Calculations on La3Pd2Pt (Cmmm) with r²SCAN yield a Pt 5d orbital occupancy per atom of 8.9 and an occupied Pt 5d band centre relative to EF of -3.50 eV. Calculations on tetragonal Ga2InTi9 (#123) with r²SCAN yield a Ti 3d orbital occupancy per atom of 2.9, an occupied Ti 3d band centre relative to EF of -1.27 eV, an In 5s orbital occupancy per atom of 1.2, an occupied In 5s band centre relative to EF of -6.54 eV, an In 5p orbital occupancy per atom of 2.7 and an occupied In 5p band centre relative to EF of -2.62 eV. Calculations on tetragonal Ni2Y2LaB2N3 (#139) with r²SCAN yield a plasma energy of 3.39 eV, an rms electron group velocity at EF of 4.36 ×10⁵ m/s, a ρ·λ of 19.6 ×10⁻¹⁶ Ω m², a lowest free-carrier plasma energy of 2.37 eV, a maximum Drude plasma frequency of 3.80 eV and a resistivity × MFP along the best axis of 15.8 ×10⁻¹⁶ Ω m². With r²SCAN+rVV10, we obtain for Zn(BF4)2 (C2/c) an electron effective mass m* of 0.86 m0. Calculations on tetragonal HfBa2Te2S2 (#139) with r²SCAN+rVV10 yield a mean Ba Bader volume of 27.3 Å^3, a mean Hf Bader volume of 12.9 Å^3, a mean Te Bader volume of 47.9 Å^3 and a mean S Bader volume of 26.8 Å^3. Calculations on orthorhombic BiY6S4 (#63) with r²SCAN yield an electronic density of states at the Fermi level N(EF) of 0.64 per eV per atom. With r²SCAN, we obtain for hexagonal Zn4ScLa (#191) an ε″ (interband, 3 eV) of 7.4 and an ε″ (interband, 5 eV) of 8.6. With r²SCAN, we obtain for cubic Al2Y6ON (#225) a mean imaginary part of the interband dielectric function from 800 to 2500 nm of 8.2. Calculations on tetragonal Au4V (#87) with r²SCAN yield a mean V Bader volume of 10.7 Å^3 and a mean Au Bader volume of 18.6 Å^3. Calculations on Sc3Pt2Zn (P-3m1) with r²SCAN yield a plasma energy of 4.08 eV, an rms electron group velocity at EF of 4.53 ×10⁵ m/s, a ρ·λ of 14.2 ×10⁻¹⁶ Ω m², a lowest free-carrier plasma energy of 3.71 eV, a maximum Drude plasma frequency of 4.25 eV and a resistivity × MFP along the best axis of 13.2 ×10⁻¹⁶ Ω m². With r²SCAN, we obtain for tetragonal HgNaPS4 (#82) a r²SCAN bandgap excluding SOC of 2.66 eV. With r²SCAN, we obtain for Tl6TeO6 (R-3) an elastic constant C11 of 52.5 GPa, an elastic constant C12 of 26.5 GPa, an elastic constant C13 of 23.1 GPa, an elastic constant C33 of 49.0 GPa, an elastic constant C44 of 9.7 GPa and an elastic constant C14 of -3.2 GPa. With r²SCAN, we obtain for trigonal Zn2Ni2Ca3Sb4 (#164) a closest Ni–Sb contact distance of 2.50 Å, a closest Zn–Sb contact distance of 2.66 Å and a closest Ca–Sb contact distance of 3.21 Å. With r²SCAN+rVV10, we obtain for triclinic C12H8Br2CuN4Se2 (#2) a magnetic moment per atom of 0.0 Bohr magnetons per atom. With r²SCAN+U, we obtain for MgTiV(PO4)3 (Cc) an absolute difference between majority- and minority-spin VBM energies of 1.86 eV and an opposite-spin conduction band edge above the CBM of 0.06 eV. With r²SCAN, we obtain for Hf4NiIr (I422) a plasma energy of 2.63 eV, an rms electron group velocity at EF of 1.95 ×10⁵ m/s, a ρ·λ of 16.2 ×10⁻¹⁶ Ω m², a lowest free-carrier plasma energy of 2.52 eV, a maximum Drude plasma frequency of 2.84 eV and a resistivity × MFP along the best axis of 16.2 ×10⁻¹⁶ Ω m².